First-principles data

With r2SCAN+rVV10, we obtain for the reaction HF(g) → F(surface) + 1/2 H2(g) on F-adsorbed GaAs(110) (θ = 3.0 F/nm², initially adsorbate-free surface) (1.35 nm² supercell) (remark: this method missed its lab check on metals; a rebuilt layer, which a real surface needn't reach) an avg. reaction energy, zero to current coverage of -0.83 eV. Calculations on B diffusion along the (10-12)[1-210] symmetric tilt grain boundary in hcp Ru with RPBE (remark: the same calculation in r2SCAN missed its lab check) yield an activation energy for migration of interstitial B along [1-210] of 0.81 eV and an activation energy for migration of interstitial B along [10-1-1] of 2.34 eV. With DD-PBE0 on HSE06 geometries, we obtain for mercury incorporated on the silicon sublattice in zinc-blende SiGe (F-43m) (an ordered alloy, charge -1, spin 1/2, about Cs symmetry, nucleus: Ge with 4 Si at 2.40 to 2.41 Å, 3.82 Å from the atom with the most spin, mean of 2 alike) (remark: sensitive to the k-mesh; the isotropic part lacks core polarization) a ⁷³Ge Fermi contact hyperfine interaction of -7.49 MHz and a ⁷³Ge dipolar hyperfine constant T (A∥ = a$_{iso}$ + 2T) of -2.00 MHz. Calculations on a single Ge atom adsorbed on clean GaN(10-10) with r2SCAN+rVV10 (remark: not checked against measurements; a lower site may have been missed; one such structure, met by chance) yield an E$_{ads}$ (free-atom reference) after it has entered or rearranged the surface of -3.519 eV. Calculations on a pair made of magnesium incorporated on the hafnium sublattice and a hydrogen interstitial defect in HfZrO$_{4}$ (Pc) (spin magnetic moments of 0 and 1 μB in charge states +1 and 0, respectively) with hybrid DFT (HSE06) (remark: one charge is never the lowest (negative U); one vibration describes it poorly; from an extrapolated curve; such values missed their lab check) yield a dimensionless Huang–Rhys coupling constant S for the defect relaxing in charge state +1 from its charge 0 geometry of 41 and a dimensionless Huang–Rhys coupling constant S for the defect relaxing in charge state 0 from its charge +1 geometry of 120. Calculations on layered hexagonal (held flat) Zn0.67Mg0.33O with In on 8.33% of the cation sites and compensating vacancies on 4.17% of the cation sites (stress-free, one quasi-random Zn26Mg16In4O48 cell) with DFT (LDA) (remark: not checked against measurements) yield a relative energy with respect to the wurtzite phase of -3.0 meV per formula unit. Calculations on a pair made of magnesium incorporated on the silicon sublattice and vanadium incorporated on the silicon sublattice in 4H-SiC (P6$_{3}$mc) (4H polytype, charge -2, spin 1/2, on the quasi-cubic site of Si and the quasi-cubic site of Si, about C1 symmetry, nucleus: Si with 4 C at 1.86 to 1.89 Å, 3.07 Å from the atom with the most spin, mean of 2 alike) with r2SCAN on HSE06 geometries (remark: the isotropic part lacks core polarization) yield a ²⁹Si isotropic hf coupling (A$_{xx}$ + A$_{yy}$ + A$_{zz}$)/3 of -39.7 MHz and a ²⁹Si anisotropic HFCC A$_{aniso}$ (A∥ = A$_{iso}$ + 2A_aniso) of -1.69 MHz. Calculations on gaseous TeOF (name: fluorooxotellurium) with binary-encounter-Bethe (BEB) theory on Hartree-Fock orbitals with an ωB97M-V threshold (remark: this method missed its lab check) yield a maximum total electron-impact ionization cross section of 6.14 Å². Calculations on an In atom (with a share of the trapped electrons; neighbours O at 2.13, 2.29 and 2.35 Å; nearest metal Zn at 2.95 Å; 1.5 Å from the defect) at an O vacancy (charge 0; the missing O was bonded to 2 In and 2 Zn; nearest metals In at 1.5 Å, Zn at 2.0 Å, In at 2.5 Å, Zn at 2.5 Å and Zn at 3.3 Å) in a-InZnO (In:Zn = 1:5) with HSE06 on r2SCAN geometries (remark: such values missed their lab check, which had only other elements; a learned potential made the glass; includes a lasting rearrangement of the glass) yield a quadrupole coupling constant C_Q of ¹¹⁵In of -369 MHz and a η (EFG) of 0.42. With PBEsol ΔSCF on r2SCAN+rVV10 geometries, we obtain for a Cl atom (in Cl3Ti; bonded to Ti; one of 2 alike) of reacted TiCl4 (split into Cl3Ti (on In and O) and Cl (on In)) on bare bixbyite In2O3(111) (coverage 0.56 per nm²) (remark: not checked against measurements; other products may be lower) a chemical shift ΔE$_{b}$ of the chlorine 2p3/2 binding energy relative to chlorine bonded to titanium in TiCl$_{4}$ vapour of -2.50 eV. Calculations on Zn2SnO4 (P4122) with Zr on 6.25% of the Zn sites (1.5×10²¹ cm⁻³) (periodic array of neutral dopants, site beside 6 O, at the undoped r2SCAN lattice, a competing form, moved to the site beside 4 O, site symmetry 2) with DFT (r2SCAN) (remark: not checked against measurements) yield a relative energy with respect to the preferred configuration with site symmetry 2 of 0.29 eV, a mean Zr nearest-neighbour bond length of 1.976 Å, a minimum nearest-neighbor bond length d$_{min}$ of Zr of 1.962 Å, a longest bond length around Zr of 1.989 Å and a Zr offset from the regular lattice position of 0.01 Å. Calculations on the reaction CH2OH* → CH2* + OH* on Al/Ru-terminated RuAl(110) with harmonic transition-state theory on RPBE//rev-vdW-DF2 yield a lg(k$_{fwd}$/s⁻¹) at 200 °C of 11.6, a lg(k$_{fwd}$/s⁻¹) at 300 °C of 11.9, a lg(k$_{fwd}$/s⁻¹) at 400 °C of 12.1 and a log10 of the site-normalized backward rate constant in s⁻¹ at unit coverages, 300 °C of 2.4.